Computed values

Formula; Symmetry; Case; Functional; Remark; Result
monoclinic ZrO2; P21/c; F on O's site next to interstitial F, charge -1, spin 1/2, on the O site with 3 Zr at a mean 2.09 Å, about C1 symmetry, nucleus: Zr with 7 O at 2.07 to 2.32 Å, 3.37 Å from the atom with the most spin; HSE; -; "net spin on the atom (in its Voronoi cell) 0.074 electrons; net s spin on the atom (in its PAW sphere) 0.006 electrons; net d spin on the atom (in its PAW sphere) 0.054 electrons"
ZB InP; -; complex of a nitrogen dopant on a phosphorus site and a phosphorus-site vacancy, charge 0, spin 1/2, about C1 symmetry, nucleus: In with 1 N at 2.25 Å and 2 P at 2.64 Å, with the most spin; DD-PBE0 on HSE06 geometries; this charge is never the stable one; net spin on the atom (in its Voronoi cell) 0.322 electrons
4H-SiC; -; complex of antisite carbon on the silicon sublattice and a magnesium dopant on a silicon site, 4H polytype, charge -1, spin 1/2, on the quasi-cubic site of Si and the quasi-cubic site of Si, about C1 symmetry, nucleus: C with 3 Si at 1.82 to 1.83 Å and 1 Mg at 2.08 Å, 3.42 Å from the atom with the most spin; r²SCAN on HSE06 geometries; -; net spin on the atom (in its Voronoi cell) 0.026 electrons
tetragonal ZrSiO4; I41/amd, No. 141; complex of an aluminum dopant on a silicon site and a phosphorus dopant on a silicon site, charge +1, spin 1/2, about Cs symmetry, nucleus: P with 4 O at 1.54 Å, part of the defect, 5.24 Å from the atom with the most spin; r²SCAN on HSE06 geometries; -; net spin on the atom (in its Voronoi cell) 0.000 electrons
rutile SnO2; P42/mnm; In on Sn's site next to Sb on Sn's site, charge +1, spin 1/2, about Cs symmetry, nucleus: Sn with 6 O at 2.07 to 2.08 Å, 3.7 Å from the atom with the most spin; PBEsol on HSE06 geometries; -; net spin on the atom (in its Voronoi cell) -0.001 electrons
baddeleyite-type HfO2; -; complex of a niobium dopant on a hafnium site and a scandium dopant on a hafnium site, charge -1, spin 1/2, about C1 symmetry, nucleus: Sc with 7 O at 2.06 to 2.31 Å, part of the defect, 3.85 Å from the atom with the most spin; DD-PBE0 on HSE06 geometries; -; net spin on the atom (in its Voronoi cell) 0.004 electrons
A-La2O3; -; copper dopant on a lanthanum site, charge +1, spin 1/2, about C1 symmetry, nucleus: La with 7 O at 2.33 to 2.81 Å, 2.81 Å from the atom with the most spin; DD-PBE0 on HSE06 geometries; a lower, rearranged state exists; net spin on the atom (in its Voronoi cell) -0.004 electrons
diamond cubic Si; Fd-3m, No. 227; complex of indium on a lattice site and cobalt in an interstitial position, charge 0, spin 1, about C3v symmetry, nucleus: Si with 4 Si at 2.34 to 2.37 Å, 4.53 Å from the atom with the most spin, mean of 6 alike; DD-PBE0 on HSE06 geometries; -; net spin on the atom (in its Voronoi cell) 0.012 electrons